Computed values

* trigonal Au₃Ag₄Zn₂In₃ [P3m1, no. 156]: r2SCAN+rVV10 (remark: doubtful: it includes the strain energy of another functional's geometry) E_f 0.02 eV per atom
* triclinic Sr₃LaTa₂Fe₂O₁₂ [P1, no. 1], spins ferromagnetic: DFT (PBEsol) magnetic moment 0.45 μ_B/atom
* KAg2AsO4 [I222]: DFT (PBEsol) (remark: without LO-TO splitting) highest optical phonon frequency at Γ 736 cm-1
* triclinic C₇H₅Br₂NO₂ [P1̄, no. 2]: r2SCAN+D3(BJ) (remark: doubtful) CBM effective mass 5.62 m_0
* hexagonal Hf₃Zr₃CoSb₂ [P6̄2m, no. 189]: DFT (r2SCAN) crystal density 9.848 g cm⁻³, average nearest-neighbor distance ⟨dNN⟩ 2.795 Å, lattice parameter along the a axis 7.748 Å, lattice parameter c 3.606 Å, average Co-site bond length (6 nearest neighbors) 2.572 Å
* Ag2CuPO4 [P1]: hybrid DFT (HSE06) average volume per atom 13.3 Å³/atom
* triclinic ZrS₂I₂ [P1̄, no. 2], +1.5% biaxial strain in the (001) plane: ωB97X calculated band gap Eg 6.80 eV
* orthorhombic CsRbNiI₅ [Imm2, no. 44]: WC magnetic moment 0.12 μ_B/atom
* monoclinic ScCrW₄ [Cm, no. 8]: DFT (PBEsol) average volume per atom 15.5 Å³/atom
* rhombohedral RbIBr₂ [R3̄m, no. 166]: hybrid DFT (HSE06) calculated band gap Eg 3.06 eV
* ferruccite (NaBF4) [Cmcm]: HSE06@PBE calculated lowest direct bandgap 10.85 eV
* trigonal CoPt₂Cu₂ [P3̄m1, no. 164]: EAM (force field) stiffness matrix element C44 46.09 GPa, ν_VRH 0.368, longitudinal sound velocity vl (polycrystalline) 3.928 km s⁻¹, speed of sound (shear waves, polycrystal) 1.796 km s⁻¹, elastic-constant Debye temperature TD 259.3 K